## LuNi2B2C (I4/mmm), uniaxial strain ∥ [001]: +1.5%
SCAN results
density of states within about 0.2 eV of the Fermi level: 0.485 states/eV per atom
energy relative to the unstrained cell: 2.413 meV/atom
uniaxial stress, positive in tension: 4.920 GPa

## Pd-Sn compound Pd2Sn3 (P-3m1)
PBEsol results
density of states within about 0.2 eV of the Fermi level: 0.453 states/eV per atom
shear modulus (Hill average): 15.37 GPa
Young's modulus (Hill average): 43.53 GPa
elastic constant C11: 113.8 GPa
elastic constant C12: 81.85 GPa
elastic constant C13: 77.98 GPa

## Ir-Rh-Ni compound IrRh5Ni3 (P31m), in the unit cell of Co5IrNi3
PBEsol results
remark: doubtful: two programs disagree under PBEsol
density of states within about 0.2 eV of the Fermi level: 1.264 states/eV per atom

## L12 Ni3Si, [110]–[001] shear strain: +4.5%
PBEsol results
density of states within about 0.2 eV of the Fermi level: 0.549 states/eV per atom
mean Fermi velocity: 1.526 10⁵ m/s
energy relative to the unstrained cell: 9.683 meV/atom
shear stress: 6.661 GPa

## Mo-Cr compound MoCr7 (I4/mmm), (001)-plane biaxial strain: +2%
PBEsol results
density of states within about 0.2 eV of the Fermi level: 0.754 states/eV per atom
energy relative to the unstrained cell: 16.31 meV/atom
mean in-plane stress, positive in tension: 10.68 GPa

## PdNiGeSi (Pmc21)
HSE06 results
density of states within about 0.2 eV of the Fermi level: 0.195 states/eV per atom

## magnesium gold boride (MgAu3B) (Amm2)
rev-vdW-DF2 results
density of states within about 0.2 eV of the Fermi level: 0.344 states/eV per atom

## VIrGa (I4mm)
LDA results
density of states within about 0.2 eV of the Fermi level: 0.792 states/eV per atom
mean Fermi velocity: 2.897 10⁵ m/s

## hafnium titanium nitride (HfTi3N4) (I4/mmm)
PBEsol results
density of states within about 0.2 eV of the Fermi level: 0.402 states/eV per atom

## Mo-Ni compound MoNi (Pmma), in the unit cell of MoIr
LDA results
density of states within about 0.2 eV of the Fermi level: 1.064 states/eV per atom
mean Fermi velocity: 2.788 10⁵ m/s

## Mg-Lu-Cu compound MgLuCu2 (Fm-3m)
HISS results
density of states within about 0.2 eV of the Fermi level: 0.561 states/eV per atom
mean Fermi velocity: 6.769 10⁵ m/s
shear modulus (Hill average): 23.70 GPa
Young's modulus (Hill average): 63.99 GPa
elastic constant C11: 101.1 GPa
elastic constant C12: 56.13 GPa

## iron aluminum germanide (Fe2AlGe) (Fm-3m)
PBEsol+SOC results
density of states within about 0.2 eV of the Fermi level: 0.861 states/eV per atom
largest spin moment on one atom: 0.121 μB
largest orbital moment on one atom, in size: 0.008 μB